DFT results

* CrCu3 in Pm-3m, in the CrIr3 lattice: DFT-PBEsol calculated band gap 0.00 eV
* CsSbTe2 in R3m: DFT-HSE06 calculated band gap 1.10 eV
* GaBN2 in P3m1: QSGW calculated band gap 5.56 eV
* Ba2SrAg3In9 in Fmm2: r2SCAN+D3(BJ) calculated band gap 0.00 eV
* LaIrIn2 in Cmcm: HISS calculated band gap 0.00 eV
* IrCo6Ni5 in Cmmm: N12 calculated band gap 0.00 eV
* HgGeZn2Te4 in C2/m, in the HgSnZn2Te4 lattice: DFT-HSE06 calculated band gap 0.00 eV
* RhAg2Cu2Al5 in Cm: PBEsol+DMFT calculated band gap 0.00 eV
* K2NaGeOF5 in I4mm: HSEsol calculated band gap 5.26 eV
* AlB2N3 in Cm: HSE06@PBE calculated band gap 3.64 eV
* Nb12O29 in C2/m, ε_biax = +1.6% in the (100) plane, all other strains zero: DFT-r2SCAN calculated band gap 0.00 eV
* ordered Mg0.5Cd0.5Te in Amm2, +2% [010] uniaxial strain: DFT-HSE06 calculated band gap 2.13 eV
* Fe2S3 in P21/m: DFT-HSE06 (remark: doubtful: it relaxed to a cell whose proportions differ from the given one's by over 8%) calculated band gap 0.29 eV
* Y2CoCu in P4/mmm: DFT-HSE06 (remark: not the ground state) calculated band gap 0.00 eV
* HfMnCrO6 in P312: SCAN+rVV10 calculated band gap 0.00 eV
* ScGaBr6 in Fm-3m: DD-r2SCANH calculated band gap 2.14 eV